{"formula": "a-InGaZnO4 obtained at a quenching rate of 270 K ps⁻¹", "case": "O atom (bonded to 2 In and 2 Zn; 3.23 Å from the defect) at an O vacancy (charge 0; the missing O was bonded to 1 In, 2 Ga and 1 Zn; nearest metals Ga at 1.5 Å, Zn at 1.7 Å, Ga at 2.4 Å, In at 2.5 Å and In at 3.5 Å)", "xc": "HSE06 on r2SCAN geometries", "remark": "such values missed their lab check; a learned potential made the glass; the sign means little, as η is near 1", "¹⁷O quadrupole coupling constant (C_Q) [MHz]": -2.30}